Sc3PdAu2In3 in P-62m
functional: r²SCAN
plasma frequency: 3.09 eV
rms Fermi velocity ⟨v_F²⟩^(1/2): 4.40 ×10⁵ m/s
bulk resistivity × electron mean free path: 24.2 ×10⁻¹⁶ Ω m²
minimum plasma energy ħω_p: 1.39 eV
ħω_p (max): 4.98 eV
product of bulk resistivity and mean free path (ρ0λ) along the optimal axis: 9.90 ×10⁻¹⁶ Ω m²